Computed values

Ga3BP4 (space group Cm) | PET-OMAD-S (machine-learned potential) | shear modulus (Hill average) 55.25 GPa | Young's modulus (Hill average) 138.4 GPa | highest zone-centre vibration of the computed cell 611.7 cm⁻¹ | energy of mixing from BP and GaP in the P63mc structure 149.0 meV/atom | Poisson's ratio (Hill average) 0.253 | Vickers hardness (empirical estimate) 8.343 GPa
BaZnBiH (space group No. 156) | r²SCAN-L | formation energy -0.67 eV per atom
ScTiFe4 (space group No. 216) | r²SCAN+rVV10 (remark: doubtful) | formation energy -0.22 eV per atom
ZnHfSb (space group No. 129) | r2SCAN | density of states within about 0.4 eV of the Fermi level 0.351 states/eV per atom | highest zone-centre vibration of the computed cell 189.7 cm⁻¹
Y2PdNiAl4 (space group No. 38) | HSE06 | density of states within about 0.2 eV of the Fermi level 0.341 states/eV per atom
TaNbRu4Pt2 (space group No. 139) | HISS | density of states within about 0.2 eV of the Fermi level 0.392 states/eV per atom
W3Te4 (space group No. 176) | r2SCAN | formation energy 0.27 eV per atom
stannite Cu2CdSiTe4 (space group I-42m), +2% biaxial strain in the (110) plane | r2SCAN | lattice constant a 6.166 Å | lattice constant c 12.09 Å | density 5.623 g/cm³ | mean distance to the nearest neighbour 2.612 Å | shortest distance from Cu to its first shell of neighbours 2.592 Å | longest distance from Cu to its first shell of neighbours 2.607 Å; vs measured: unstrained Cu2CdSiTe4 (stannite, I-42m): density 5.86 g/cm³ (300 K, X-ray); unstrained Cu2CdSiTe4 (tetragonal, I-42m): a = 6.12, c = 11.79 Å
PtCu (space group No. 129) | r2SCAN | formation energy -0.11 eV per atom
CrC (space group No. 63), at the lattice parameters of CrB | SCAN+rVV10 | density of states within about 0.2 eV of the Fermi level 0.695 states/eV per atom | mean Fermi velocity 3.257 10⁵ m/s
ZnTi5 (space group No. 187) | LDA | density of states within about 0.2 eV of the Fermi level 1.041 states/eV per atom
Cs4Na2PAs (space group P-6m2) | LDA (remark: doubtful: it includes the strain energy of another functional's geometry) | formation energy -0.35 eV per atom
La2CuAl3 (space group No. 8) | MACE-MPA-0 (machine-learned potential) | lowest optical phonon at the zone centre (negative if imaginary) 55.85 cm⁻¹
scheelite-type ScVO4, -1% isotropic strain within the (110) plane | r2SCAN | lowest optical phonon at the zone centre (negative if imaginary) 184.9 cm⁻¹ | mean electronic relative permittivity 5.569 | long-wavelength refractive index (mean over directions) 2.360
ScInSb2S6 (space group No. 160) | rMS-RPBEl | calculated band gap 0.80 eV
Zr2SnGeO8 (space group No. 65) | r2SCAN | formation energy -2.76 eV per atom
Zn2MnI6 (space group No. 162) | r²SCAN+rVV10 | magnetic moment 0.56 μB per atom
MgZnO2 (space group No. 123), -1% axial strain in the [110] direction | LDA | energy relative to the unstrained cell 0.715 meV/atom | uniaxial stress, positive in tension -2.360 GPa
CsNa2Bi (space group Pmmn), -0.5% uniaxial strain along [010] | HSE12s | calculated smallest direct gap 0.465 eV
Ti2Ir2RhPt3 (space group No. 69) | r2SCAN | mean distance from Rh to its 12 nearest neighbours 2.740 Å
NbNiCu2 (space group P4mm), on the lattice of MoNiCu2 | PBEsol (remark: without LO-TO splitting) | highest zone-center phonon 287 cm⁻¹
CaIn2SnO6 (space group R3), at 3 GPa | r²SCAN+SOC | volume 12.8 Å³ per atom
BeZn4Se3Te2 (space group No. 44) | PBEsol | volume 23.3 Å³ per atom
Ca2BiBr (space group No. 166), +1% axial strain in the [0001] direction | r2SCAN | volume 33.2 Å³ per atom